bare rutile TiO2(110), ordered monolayer of the phosphonic acid C10H6F17O3P (R-PO(OH)2 → RPO3H* + H*, R = 1H,1H,2H,2H-perfluorodecyl, H* on a surface anion) by rev-vdW-DF2 (remark: not checked against measurements; sensitive to the slab's thickness; a small difference, which magnifies errors) -> reaction energy per additional molecule as coverage goes from 2.09 to 2.61 nm⁻² (negative if favourable) -2.9 eV, reaction energy per additional molecule as coverage goes from 2.61 to 3.49 nm⁻² (negative if favourable) -1.5 eV
bare AlN(10-10), ordered monolayer of the phosphonic acid C4H11O3P (R-PO(OH)2 → RPO3H* + H*, R = butyl, H* on a surface anion) by optB88-vdW on rev-vdW-DF2 geometries (remark: not checked against measurements; a small difference, which magnifies errors; at one density or more, protons moved, so the layer isn't quite the equation's product; at one density or more, the molecules pull a cation off the surface, and may etch it) -> reaction energy per additional molecule as coverage goes from 3.24 to 4.32 nm⁻² (negative if favourable) -3.6 eV
bare TiN(100), ordered monolayer of the thiol C12H23F3S (R-SH → RS* + ½ H2, R = 12,12,12-trifluorododecyl) by optB88-vdW on rev-vdW-DF2 geometries (remark: not checked against measurements; a small difference, which magnifies errors) -> reaction energy per additional molecule as coverage goes from 3.20 to 3.74 nm⁻² (negative if favourable) -2.5 eV, reaction energy per additional molecule as coverage goes from 3.74 to 4.48 nm⁻² (negative if favourable) -3.0 eV
clean Al(111), ordered monolayer of the carboxylic acid C7HF5O2 (R-COOH → RCOO* + ½ H2, R = pentafluorophenyl) by r2SCAN+rVV10 on rev-vdW-DF2 geometries (remark: not checked against measurements; a thicker slab binds a little more weakly; a small difference, which magnifies errors) -> reaction energy per additional molecule as coverage goes from 2.90 to 3.63 nm⁻² (negative if favourable) -3.4 eV, reaction energy per additional molecule as coverage goes from 3.63 to 4.15 nm⁻² (negative if favourable) -2.7 eV
wurtzite ZnO, clean (10-10) surface, ordered monolayer of the phosphonic acid C6H7O3P (R-PO(OH)2 → RPO3H* + H*, R = phenyl, H* on a surface anion) by r2SCAN+rVV10 on rev-vdW-DF2 geometries (remark: not checked against measurements; a small difference, which magnifies errors; at one density or more, protons moved, so the layer isn't quite the equation's product) -> reaction energy per additional molecule as coverage goes from 2.39 to 2.98 nm⁻² (negative if favourable) -3.6 eV, reaction energy per additional molecule as coverage goes from 2.98 to 3.98 nm⁻² (negative if favourable) -2.6 eV